[r²SCAN+rVV10] a free-standing (110) film of 16 cation layers cut from rock salt (Fm-3m) ZnO, bare (remark: not checked against measurements): surface excess stress parallel to the cell edge of length 3.01 Å (positive values indicate tension) = -2.56 N/m, surface stress component perpendicular to the 3.01 Å axis (positive in tension) = 6.72 N/m, magnitude of the surface shear stress along the 3.01 Å cell edge = 0.01 N/m